DFT results

Formula, Space group, System, Theory, Remark, Result
zinc blende SiGe, -, "interstitial tungsten (Wᵢ), an ordered alloy, charge +1, spin 1/2, about C3v symmetry, nucleus: Si with 4 Ge at 2.39 to 2.40 Å, 4.62 Å from the atom with the most spin, mean of 3 alike", PBEsol on HSE06 geometries, sensitive to the k-mesh, net spin on the atom (in its Voronoi cell) 0.004 electrons
MgO (magnesium oxide), -, "substitutional copper impurity at the magnesium site (Cu(Mg)), charge +1, spin 1, about Oh symmetry, nucleus: Cu with 6 O at 2.03 Å, part of the defect and with the most spin", PBEsol on HSE06 geometries, -, net spin on the atom (in its Voronoi cell) 0.887 electrons
AlN (aluminum nitride), -, "scandium–vacancy defect pair (Sc(Al)–V(N)), charge 0, spin 1/2, about Cs symmetry, nucleus: Al with 3 N at 1.89 to 1.92 Å, 2.99 Å from the atom with the most spin, mean of 2 alike", HSE06 hybrid DFT, -, net spin on the atom (in its Voronoi cell) 0.161 electrons; net s spin on the atom (in its PAW sphere) 0.021 electrons; net p spin on the atom (in its PAW sphere) 0.034 electrons; net d spin on the atom (in its PAW sphere) 0.006 electrons
o-hafnium oxide, Pca2₁, "magnesium–scandium defect pair (Mg(Hf)–Sc(Hf)), charge 0, spin 1/2, about C1 symmetry, nucleus: Sc with 6 O at 2.02 to 2.26 Å, part of the defect, 4.17 Å from the atom with the most spin", DD-PBE0 on HSE06 geometries, "a lower, rearranged state exists; the electron may be partly the host's own", net spin on the atom (in its Voronoi cell) 0.000 electrons
zircon (ZrSiO₄), -, "phosphorus–phosphorus defect pair (P(Si)–P(Si)), charge +1, spin 1/2, about Cs symmetry, nucleus: P with 4 O at 1.53 to 1.55 Å, part of the defect, 3.02 Å from the atom with the most spin", HSE06 hybrid DFT, this charge is never the stable one, net spin on the atom (in its Voronoi cell) 0.000 electrons
4H-silicon carbide, -, "sulfur–titanium defect pair (S(C)–Ti(Si)), 4H polytype, charge 0, spin 1, on the quasi-cubic site of C and the quasi-cubic site of Si, about C3v symmetry, nucleus: Si with 3 C at 1.84 to 1.86 Å and 1 S at 2.16 Å, 3.73 Å from the atom with the most spin, mean of 3 alike", HSE06 hybrid DFT, -, net spin on the atom (in its Voronoi cell) 0.033 electrons; net s spin on the atom (in its PAW sphere) 0.005 electrons; net p spin on the atom (in its PAW sphere) 0.010 electrons; net d spin on the atom (in its PAW sphere) 0.003 electrons
HfZrO₄ (HZO), Pc, "aluminum–scandium defect pair (Al(Zr)–Sc(Hf)), polar orthorhombic phase, Hf and Zr in alternate (001) planes, charge -1, spin 1/2, about C1 symmetry, nucleus: Sc with 7 O at 2.04 to 2.41 Å, part of the defect, 2.41 Å from the atom with the most spin", r²SCAN on HSE06 geometries, this charge is never the stable one, net spin on the atom (in its Voronoi cell) -0.006 electrons
diamond cubic Si, Fd-3m, "Bi on Si's site next to a vacancy of Si, charge +1, spin 1, about Cs symmetry, nucleus: Si with 4 Si at 2.35 to 2.36 Å, 5.89 Å from the atom with the most spin, mean of 2 alike", r²SCAN on HSE06 geometries, the ground state is unsure, net spin on the atom (in its Voronoi cell) 0.015 electrons
Ge (germanium), -, "substitutional mercury atom (Hg(Ge)), at the measured lattice, charge 0, spin 1, about C3v symmetry, nucleus: Ge with 4 Ge at 2.44 to 2.45 Å, 6.24 Å from the atom with the most spin, mean of 3 alike", HSE06 hybrid DFT, the ground state is unsure; probably depends on the cell's size; sensitive to the k-mesh, net spin on the atom (in its Voronoi cell) 0.022 electrons; net s spin on the atom (in its PAW sphere) 0.001 electrons; net p spin on the atom (in its PAW sphere) 0.013 electrons
hafnon (hafnium silicate), -, "phosphorus–titanium defect pair (P(Si)–Ti(Hf)), charge 0, spin 1/2, about C2v symmetry, nucleus: O with 1 Si at 1.62 Å, 1 Hf at 2.10 Å and 1 Ti at 2.14 Å, 2.14 Å from the atom with the most spin, mean of 2 alike", r²SCAN on HSE06 geometries, -, net spin on the atom (in its Voronoi cell) 0.008 electrons
monoclinic ZrO2, P21/c, "La on Zr's site next to Sc on Zr's site, charge -1, spin 1/2, about C1 symmetry, nucleus: La with 7 O at 2.25 to 2.48 Å, part of the defect, 2.37 Å from the atom with the most spin", DD-PBE0 on HSE06 geometries, this charge is never the stable one, net spin on the atom (in its Voronoi cell) 0.023 electrons
argutite (germanium dioxide), -, "antimony–vacancy defect pair (Sb(Ge)–V(Ge)), charge -2, spin 1/2, about C1 symmetry, nucleus: O with 2 Ge at 1.77 to 1.78 Å, 2.94 Å from the atom with the most spin", r²SCAN on HSE06 geometries, -, net spin on the atom (in its Voronoi cell) 0.030 electrons